Calculated properties

Ti₆Al₂C(111) (#225) (18.9-Å-thick slab) was studied in HSE06 hybrid DFT, where its magnetization M equals 0.39 Bohr magnetons per atom. Within r2SCAN meta-GGA, the (100) surface of RbNa2NiO2 (I4/mmm) (9.3 Å film) is found to have a magnetization M of 0.17 Bohr magnetons per atom.